{"compound": "Pd3Au2AgIn2", "space_group": "R3m", "method": "RPA@r2SCAN", "heat of formation [eV per atom]": -0.35}
{"compound": "alpha-chromium", "system": "(001) in-plane biaxial strain of +0.5%", "method": "LDA", "DOS within ~0.2 eV of EF [states/eV per atom]": 0.683, "average band velocity magnitude at EF [10⁵ m/s]": 5.474, "E_strain [meV per atom]": 1.062, "average in-plane stress (σxx + σyy)/2 (tensile > 0) [GPa]": 3.087}
{"compound": "Cu2SiSe3", "space_group": "Cc", "system": "(010) in-plane biaxial strain of +0.75%", "method": "B3LYP", "computed band gap Eg [eV]": 1.67}
{"compound": "BaAu2SiSe4", "space_group": "I222", "method": "GGA-PBEsol", "volume [A^3/atom]": 26.3}
{"compound": "BaSrH2Br4", "space_group": "P1", "system": "P1 order with 50% unlike pairs", "method": "HSE", "computed band gap Eg [eV]": 5.77}
{"compound": "In5AsAlP7", "space_group": "R3m", "system": "(0001) in-plane biaxial strain of -3%", "method": "GGA-PBEsol", "volume [A^3/atom]": 23.2}
{"compound": "MoCr5AlGa", "space_group": "Pmm2", "system": "(001) in-plane biaxial strain of -2.4%", "method": "r²SCAN", "volume [A^3/atom]": 12.0}
{"compound": "CuZn7", "space_group": "R-3m", "method": "vdW-DF2", "DOS within ~0.4 eV of EF [states/eV per atom]": 0.282}
{"compound": "C8H7AsO2", "space_group": "P21", "method": "rVV10", "heat of formation [eV per atom]": -0.17}
{"compound": "Pb4SnSTe4", "space_group": "R-3m", "method": "r2SCAN-L", "remark": "doubtful: it includes the strain energy of another functional's geometry", "heat of formation [eV per atom]": -0.49}
{"compound": "silver pyrosilicate", "space_group": "P2/c", "method": "GGA-PBEsol", "strong-absorption onset (α = 10 μm⁻¹) [eV]": 1.711, "R at 589 nm [%]": 22.15, "index of refraction at 589 nm": 2.598, "extinction coefficient k at 589 nm": 0.634, "index of refraction at 193 nm": 1.871, "extinction coefficient k at 193 nm": 0.982}
{"compound": "Co7Ni3", "space_group": "C2/m", "method": "GGA-PBEsol", "net magnetization [μ_B/atom]": 1.33}
{"compound": "carbon dioxide", "space_group": "R-3m", "system": "pressure: 1 GPa", "method": "rVV10", "computed direct band gap [eV]": 7.285}
{"compound": "rubidium tellurate", "space_group": "I4/mmm", "method": "LMBJ", "remark": "doubtful", "harmonic average of the effective mass of holes over crystal directions [m0]": 3.372}
{"compound": "Li2MgC2O6", "space_group": "R-3", "method": "rSCAN", "electron effective mass m* [m0]": 1.82}
{"compound": "TiTaRu2Ga4", "space_group": "P4mm", "method": "r²SCAN", "DOS within ~0.2 eV of EF [states/eV per atom]": 0.641}